Computed values

Na₅Cl₃Br₂(001) (space group C2/m), thickness t = 12.8 Å / PBE+D3 / electron affinity 2.03 eV
alpha-quartz SiO₂(0001), thickness t = 7.3 Å / HSE06@PBE / electron affinity 4.34 eV; vs lab value: SiO2 (amorphous): electron affinity = 0.9 eV (300 K, approximate)
MoWTe₄ (space group Cm), free-standing 2D crystal, 2 ML / PBE+D3(BJ) (remark: doubtful) / electron affinity 3.76 eV
4H-PbI₂, free-standing 2D crystal, 1-layer slab / r2SCAN+rVV10 / electron affinity 3.67 eV
Al₂PAs(11-20) (space group P3m1), thickness t = 5.9 Å / DFT-PBE / electron affinity 4.60 eV
litharge (PbO), free-standing 2D crystal, 3 ML / rev-vdW-DF2 / electron affinity 2.71 eV
cubic PbF₂(111), thickness t = 10.4 Å / HSE06@PBE / electron affinity 2.26 eV
HfSiO₄(110) (space group I4₁/amd), thickness t = 11.6 Å / DFT-PBEsol / electron affinity 3.35 eV
GaIn₃Se₄ (space group Cm), free-standing 2D crystal, 2 ML / HSE06@PBE (remark: doubtful) / electron affinity 4.23 eV
Al₆As₅P(10-10) (space group P31m), thickness t = 6.0 Å / DFT-PBE / electron affinity 4.45 eV
Sb₂SSeTe (space group R3m), free-standing 2D crystal, 2 ML / PBE+D3(BJ) (remark: doubtful) / electron affinity 4.49 eV
WS3 (space group P4/ncc), sheet, 1 layer / DFT (LDA) / electron affinity 4.80 eV
SnGeS₂(010) (space group Cm), thickness t = 5.8 Å / DFT-PBEsol / electron affinity 4.00 eV
ZnO, (10-10) thin film, ca. 11 Å thick / optB88-vdW / electron affinity 4.96 eV
Bi3SbSe3Te3, neutral Te vacancy (next to 3 Bi) in a sheet, 20-atom cell / DFT-PBE (remark: doubtful) / electron affinity 4.65 eV
Sc2GaAlN4 (space group P4/mmm), (110) surface, 10.8 Å film / DFT-PBE / electron affinity 3.30 eV
ScAlN2 (space group P3m1), (11-20) surface, 10.0 Å film / DFT-PBE / electron affinity 2.09 eV
ZnSiCS, (11-20) thin film, thickness ≈ 8 Å, indices referred to the ordered cell, O substituted for the outermost S / HSE06@PBE / electron affinity 3.68 eV
Ga3P2As (space group P3m1), (11-20) surface, 5.9 Å film / DFT-PBEsol / electron affinity 4.92 eV
PtS₂ (space group P-3m1), free-standing 2D crystal, 5 ML / rev-vdW-DF2 / electron affinity 5.01 eV
Ge₃C(11-20) (space group P6₃mc), thickness t = 9.1 Å / DFT-PBEsol / electron affinity 4.12 eV
SnSi₅(11-20) (space group P3m1), 6.0-Å-thick slab passivated with hydrogen / DFT-PBEsol / electron affinity 3.43 eV
GeSiC2 (space group I-42d), (110) surface, 6.4 Å film, hydrogen-capped / HSE06@PBE / electron affinity 1.98 eV
GaInAsP(11-20) (space group P3m1), thickness t = 4.1 Å / DFT-PBE / electron affinity 3.65 eV